First-principles data

Q: What does r²SCAN give for tetragonal GaCu2Pt (space group P4/mmm)?
A: The formation energy is -0.34 eV/atom.

Task: estimate the LDA result for trigonal Zr4CSb2P (space group P-3m1).
Answer: formation energy -1.02 eV/atom

Q: What does GGA-PBEsol give for monoclinic SnZnAg2Se3S (space group Cm)?
A: The formation energy is -0.32 eV/atom.

Task: estimate the HSE result for trigonal Zr2N2Se (space group P-3m1) (remark: doubtful: it includes the strain energy of another functional's geometry).
Answer: formation energy -1.83 eV/atom